| compound | space group | system | theory | remark | result |
|---|---|---|---|---|---|
| ZnInGaO4 | R3m | Pb on Zn's site, ordered model, charge +2, no free-carrier scattering, 1e20 defects/cm³ | HSE06 (partly with r2SCAN force constants) + T-matrix and Boltzmann transport | the same calculation in r2SCAN missed its lab check on dopants that give free carriers; the defect's scattering is probably a little low; the real, disordered material conducts heat much less well | average phonon-defect scattering rate at 0.5 THz 0.045 ns⁻¹; average phonon-defect scattering rate at 1 THz 1.0 ns⁻¹; average phonon-defect scattering rate at 1.5 THz 12 ns⁻¹; average phonon-defect scattering rate at 2 THz 100 ns⁻¹; average phonon-defect scattering rate at 3 THz 71 ns⁻¹; average phonon-defect scattering rate at 4 THz 71 ns⁻¹ |
| zinc-blende ZnTe | - | C substituting for Zn, with 1 × 10²⁰ cm⁻³ of charge-neutral defects | HSE06 (partly with r2SCAN force constants) + T-matrix and Boltzmann transport | the same calculation in r2SCAN missed its lab check; from a small supercell, whose images affect the defect strongly | average phonon-defect scattering rate at 0.5 THz 0.43 ns⁻¹; average phonon-defect scattering rate at 1 THz 16 ns⁻¹; average phonon-defect scattering rate at 1.5 THz 49 ns⁻¹; average phonon-defect scattering rate at 2 THz 48 ns⁻¹ |
| monoclinic HfO2 | P21/c | As on O's site, threefold O site, charge +5, As relaxed off the site, like an interstitial beside a vacancy, no free-carrier scattering, 1e20 defects/cm³ | PBEsol (partly with r2SCAN force constants) + T-matrix and Boltzmann transport | the same calculation in r2SCAN missed its lab check on dopants that give free carriers; the defect's scattering is probably a little low; the host's anharmonic force constants fit less well than usual | average phonon-defect scattering rate at 1.5 THz 27 ns⁻¹; average phonon-defect scattering rate at 2 THz 98 ns⁻¹; average phonon-defect scattering rate at 3 THz 140 ns⁻¹; average phonon-defect scattering rate at 4 THz 160 ns⁻¹; average phonon-defect scattering rate at 6 THz 190 ns⁻¹; average phonon-defect scattering rate at 8 THz 190 ns⁻¹ |
| B3 AlP | - | B substituting for P, 1×10^20 uncharged defects per cm³, each with 2 unpaired electrons | r2SCAN + T-matrix and Boltzmann transport | this method missed its lab check; leaves out scattering by the defect's spin or reorientation; rough, as its electronic state depends on the k-points | average phonon-defect scattering rate at 1 THz 0.56 ns⁻¹; average phonon-defect scattering rate at 1.5 THz 4.1 ns⁻¹; average phonon-defect scattering rate at 2 THz 24 ns⁻¹; average phonon-defect scattering rate at 3 THz 110 ns⁻¹; average phonon-defect scattering rate at 4 THz 64 ns⁻¹; average phonon-defect scattering rate at 6 THz 43 ns⁻¹ |